Calculated properties

## CoNi7 (P-6m2), neutral Ni vacancy (site 3 of 3), 24-atom cell
PBEsol+DMFT results
largest persistent d-electron local moment in the paramagnet: 1.428 μ_B
largest instantaneous d-shell magnetic moment: 1.813 μ_B

## Ti2Nb3N5(010) surface (C2/m), 6.5 Å thick
PBEsol results
density of states N(E) averaged over approximately EF ± 0.2 eV: 0.645 states/eV per atom